Calculated properties

Crystal	Space group	Method	Remark	Result
orthorhombic BaAlBS4	I222, orthorhombic	r2SCAN	-	density 3.05 g/cm^3; formation energy with respect to competing phases 51 meV atom⁻¹; cohesive energy 4.77 eV/atom
tetragonal Ca2AuIn	P4/mmm, tetragonal	r2SCAN	-	spin polarization of the current (negative for minority spin) 0.0 %
tetragonal CsGaO2	I-42d, tetragonal	r2SCAN	-	density 5.46 g/cm^3; formation energy with respect to competing phases -124 meV atom⁻¹
rhombohedral Sc2OCl2	R-3m, rhombohedral	r2SCAN+rVV10	the magnetic order is undecided	highest magnetic moment on any atom 0.39 Bohr magnetons; spontaneous magnetization 0.11 T; magnitude of the spin polarisation of the Fermi-level density of states 66 %; ferromagnetic stabilization energy relative to the lowest competing magnetic order 0.0 meV per magnetic atom